MACE-MPA-0 (machine-learned potential) run on N6 W5 Zr1 (#12) finished: min. optical phonon freq. at Γ (imag. as negative) = -322.3 cm⁻¹
MACE-MPA-0 (machine-learned potential) run on Al1 As3 In2 (#6) finished: min. optical phonon freq. at Γ (imag. as negative) = 43.00 cm⁻¹
MACE-MPA-0 (machine-learned potential) run on Si5 Sn1 (#44), pressure: 0.5 GPa (remark: without LO-TO splitting) finished: ω_max(Γ) = 428 cm⁻¹
optB86b-vdW run on Al1 O6 Sc3 (#146) (remark: doubtful) finished: electron band mass = 2.66 m0
DFT-PBEsol run on Pb6 S1 Se2 Te3 (#12) finished: shortest Se–X distance (X in the first shell) = 3.057 Å, distance from selenium to the furthest atom in its first coordination sphere = 3.064 Å
DFT-PBEsol run on indium oxide (#164) finished: shear modulus (VRH average) = 28.27 GPa, Young's modulus E in the Hill approximation = 79.59 GPa, C11 = 262.4 GPa, C12 = 165.5 GPa, C13 = 116.3 GPa; vs measured: In2O3 (phase not stated): Young's modulus = 160.03 GPa (film, 298 K, crystallised by plasma bombardment at -800 V bias, on glass, 30 nm indentation depth, nanoindentation)
DFT (r2SCAN) run on C5 Si3 Ti2 (#160), constrained to the Zr₂Si₃C₅ lattice finished: electron band mass = 0.81 m0
PBE+D3(BJ) run on Se1 Te1 W1 (#187) finished: volumetric mass density = 9.896 g/cm³, average nearest-neighbor distance ⟨d_NN⟩ = 2.629 Å, unit-cell parameter a = 3.379 Å, c lattice constant = 13.25 Å, mean distance d_avg of the 6 nearest atoms from the W site = 2.629 Å